Computed values

| Crystal | Space group | System | Functional | Remark | Result |
|---|---|---|---|---|---|
| amorphous indium gallium zinc oxide with an atomic ratio of In:Ga:Zn = 2:2:1 | - | Zn atom (bonded to 4 O; to 3 O without the defect; 2.39 Å from the defect) at interstitial H (charge +1; as a hydroxyl; nearest metals Zn at 2.4 Å, In at 2.4 Å, Zn at 2.6 Å, Ga at 2.7 Å and Zn at 2.9 Å) | r²SCAN | not checked against measurements; a learned potential made the glass; without the cell's charged background, about 0.2 eV higher per unit of positive charge; with the core hole its sign may differ | initial-state ΔBE(Zn 1s) vs. the Zn mean in the defect-free film 0.38 eV; initial-state Zn 1s core-level binding energy shift relative to the same atom in the defect-free structure -0.09 eV |
| excess Na atom in non-crystalline Y2Si2O7 | - | charge +1, mean over cells | r²SCAN | a learned potential made the glass | Bader charge of Na at the highest-energy point of the migration path 0.87 e; transition-state total magnetic moment for migration 0 μ_B; first-neighbor distance of Na at the saddle point for migration 2.07 Å; distortion energy of the amorphous matrix at the saddle point for migration 1.94 eV |
| InGaZnO4 | P2/m | Re on Ga's site, with its cations ordered, net spin 1 μB at charge +3 and 2 μB at charge +2 | r²SCAN | from an extrapolated curve; such barriers missed their lab check, and real ones can be far lower | classical electron capture barrier at charge +3 from the configuration coordinate diagram 0.05 eV |
| γ-indium monoselenide | R3m | selenium-site hydrogen (H_Se), on the 3a site with 3 In neighbours at a mean 2.65 Å, with the pure elements as reservoirs | r²SCAN+rVV10 with HSE06 band edges | not checked against measurements | formation energy with the Fermi level at midgap 2.91 eV; favoured charge state with the Fermi energy at the middle of the band gap 1 e |
| gaseous MoCp2H | - | name: bis(cyclopentadienyl)hydridomolybdenum | ωB97M-V without VV10//ωB97X-D3(BJ) | not checked against measurements | average static electronic dipole polarizability 20.8 Å³ |
| a-SiO2 with a surface OH coverage of 4.1 per nm² | - | tetrakis(dimethylamido)hafnium adsorbed on a full inhibitor layer of butyltrihydroxysilane (bound by Si(nBu)(OH)3 + H* → SiC4H11O2* + H2O; 2.8 per nm²), 1.45 nm² cell, gas at 10 Pa | transition-state theory on optB88-vdW//r²SCAN+rVV10 | not checked against measurements; one patch of a glass that a learned potential made; the slab has a lower form; with estimated vibrations | log10 of the equilibrium fractional coverage of the molecular (non-dissociated) precursor state at 250 °C, ignoring its reactions -3.4 |
| AlN (aluminum nitride) | - | nitrogen-site phosphorus (P_N), charge +1, 1 unpaired electron | r²SCAN | - | d_P–Al (3 nearest Al) 2.21 Å; radial force constant kr between P and each of its 3 nearest Al neighbours 11.9 eV/Å²; separation between phosphorus and its 4th closest neighboring aluminum atom 2.39 Å; bond-stretching force constant k between P and its 4th closest Al atom 4.5 eV/Å² |
| aqueous cleavage of the Si-H bond of Si(AsH2)(SiH3)(OH)-H (a cluster model of silicon with arsenic) by HF | - | 3 further explicit waters, etchant at 1 mol/L, associative path | r²SCAN-D4/SMD//B3LYP-D4 | this method missed its lab check | free energy of activation ΔG_act (25 °C, max. rise from reactants or any prior minimum) 53.0 kJ/mol; log10 of the Eyring rate constant per bond (s⁻¹) at 25 °C and 1 M etchant 3.5 |
| OH adsorbed on hydroxylated β-Ga2O3(010), with 5.8 terminal OH and 5.8 bridging OH per nm² | - | coverage 0.73 per nm², intact | r²SCAN+rVV10 | - | Bader net charge on the adsorbed molecule or its fragments -0.21 e; vacuum level shift upon adsorption 0.07 eV; magnitude of the net Hirshfeld spin moment on the adsorbate 0.67 μ_B |
| the reaction MoO(Cp)* → Mo(Cp)* + O* on Mo(111) | - | - | harmonic transition-state theory on optB88-vdW//rev-vdW-DF2 | the same calculation in rev-vdW-DF2 missed its lab check on barriers | log10 of the rate constant of the forward reaction in s⁻¹ at 200 °C 6.9; log10 of the rate constant of the forward reaction in s⁻¹ at 300 °C 8.1; log10 of the rate constant of the forward reaction in s⁻¹ at 400 °C 8.9; 300 °C reverse rate constant per site at unit coverages, log10(k/s⁻¹) 5.1 |
| otherwise clean Si(001)-2×1 | - | reaction Br* + H* → HBr(g) (recombinative desorption) at neighbouring atoms of two dimers in one row (Si-Br and Ge-H), 2.36 nm² cell | r²SCAN+rVV10 | this method missed its lab check on barriers; a state with two lone dangling bonds may have a lower, spin-polarized form; no saddle was found | Ea 2.42 eV |
| the gas-phase dissociation GeH(OMe) → GeH + OCH3 | - | - | B2GP-PLYP-D3(BJ)//ωB97X-D3(BJ) | not checked against measurements | bond dissociation energy D_0 3.83 eV |
| second intermediate along the pathway by which H2SO4 breaks the Si–O bond of Si(OH)F2-OSiH3 (a cluster representing SiO2) in water | - | 3 further explicit waters, etchant at 1 mol/L, its parts already together, associative path; at this point: adduct | B3LYP-D4/C-PCM | - | silicon–oxygen separation along the bond to the leaving group 1.910 Å |
| amorphous In-Ga-Zn oxide (In:Ga:Zn = 4:1:1) | - | O atom (bonded to 2 In and 1 Ga at 1.88 to 2.15 Å), defect-free, quenched sample 2 | r²SCAN | such values missed their lab check; a learned potential made the glass | ¹⁷O quadrupole coupling C_Q (eQV_zz/h) 4.89 MHz; ηQ 0.54 |
| gas-phase dissociative ionization e⁻ + SnMeI2 → SnI2⁺ (rearranged) + CH3 + 2 e⁻ | - | - | PBE0-D3(BJ)//ωB97X-D3(BJ) | not checked against measurements | thermochemical threshold at 0 K 9.75 eV |
| Si dangling bond (backed by two Ge and one Si) with B in place of the Si near the interface of HfO2/SiO2 on Si0.75Ge0.25(001) strained to Si | - | 0.6 Å into the Si0.75Ge0.25 from interface 4, the lower (001) face of Si0.75Ge0.25 against SiO2 | HSE | one site in one model; this method missed its lab check | isotropic HFCC (11B) of the atom with the largest spin population, charge state -1 67.2 MHz |
| second transition state in the aqueous cleavage of the Al-N bond of [Al(OH)3-NH2]⁻ (a cluster model of AlN in an alkali) by HF2⁻ | - | 3 further explicit waters, etchant at 1 mol/L, a path on which the metal first binds the new group; at this point: Al-N breaks | B3LYP-D4/C-PCM | continuum solvation is poor at so high a charge | aluminum–nitrogen separation along the bond to the leaving group 3.004 Å; abs(ν_imag) 110 cm^-1 |
| Si (silicon) | - | selenium-selenium pair (Se_Si–Se_Si), net spin 1 μB at charge +1 and 0 μB at charge 0 | DD-r²SCAN | such values missed their lab check | 0 K emission peak width (FWHM) for capture of a CBM electron by the +1 charge state 0.04 eV; full width at half maximum of the emission band at 0 K for hole capture at charge 0 0.05 eV |
| amorphous indium gallium zinc oxide with an atomic ratio of In:Ga:Zn = 3:1:2 | - | O atom (bonded to 1 In and 3 Zn; 3.86 Å from the defect) at an O vacancy holding two H (charge +2; as one H on metal and a hydroxyl; the missing O was bonded to 2 In and 1 Ga; nearest metals Ga at 1.8 Å, In at 2.2 Å, In at 2.4 Å, Ga at 3.4 Å and Zn at 3.5 Å) | r²SCAN | not checked against measurements; a learned potential made the glass; without the cell's charged background, about 0.2 eV higher per unit of positive charge; with the core hole its sign may differ | initial-state ΔBE(O 1s) vs. the O mean in the defect-free film 0.38 eV; initial-state O 1s core-level binding energy shift relative to the same atom in the defect-free structure 0.23 eV |
| gas-phase dissociative electron attachment e⁻ + InCpMe2 → InCpMe⁻ (rearranged) + CH3 | - | - | ωB97M-V//ωB97X-D3(BJ) | not checked against measurements | thermochemical threshold at 0 K 0.74 eV |
| Si–N bond cleavage in the silicon oxynitride cluster model Si(NHSiH3)(OSiH3)(OH)-NHSiH3 by OH⁻ in aqueous solution | - | 3 further explicit waters, etchant at 1 mol/L, associative path | ωB97M-V/SMD//B3LYP-D4 | this method missed its lab check; the change with temperature is unreliable; ωB97M-V's Si-N barriers are far below those from measured etch rates | free energy of activation ΔG_act (80 °C, max. rise from reactants or any prior minimum) 50.6 kJ/mol; log10 of the Eyring rate constant per bond (s⁻¹) at 80 °C and 1 M etchant 5.4 |
| Pca2₁ HfO2 with Lu on 6.25% and Ta on 6.25% of the cation sites | - | stress-free, one quasi-random Hf28Lu2Ta2O64 cell, single domain, axis 1 the long one and 3 along the polarization as counted from fluorite | r²SCAN | not checked against measurements | e33 -1.27 C m⁻²; e31 -1.92 C m⁻²; e32 -1.46 C m⁻²; e15 -0.30 C m⁻²; e24 0.65 C m⁻² |
| *CH3N → *CH3 + *N on CoSi2(111) (Si-terminated) | - | - | optB88-vdW//rev-vdW-DF2 | the same calculation in rev-vdW-DF2 missed its lab check; the surface itself rearranges | activation energy from the adsorbed reactant 2.23 eV |
| organosilicate glass (SiCOH) with CH3/Si = 2/3 (Si27C18O45H54 model) | - | reaction Si-O + CH3OH → Si-OCH3 + H-O of one molecule with one Si-O bond, at one 1.62 Å bond picked as typical, with the attacked Si bonded to 4 O, and the leaving O to 2 Si at an angle of 145° to the bond | r²SCAN+rVV10 | this method missed its lab check on reaction energies; the glass is a bond-switching model | ΔE_rxn (vs. free molecule + empty glass, negative = favourable) 0.06 eV |